Simulation summary

At the revPBE+D3(BJ) level, ordered Ga0.8Al0.2As0.4P0.2Sb0.4 in Cm, No. 8 (remark: doubtful: it includes the strain energy of another functional's geometry) shows an energy of mixing ΔE_mix (reference states: Ga4AlAs3Sb2 and Ga4AlP3Sb2, both in space group Cm) of 4.253 meV/atom.